Calculated properties

r2SCAN predicts that Sn3NbOF11 (P1) has a volume of 16.1 Å^3/atom.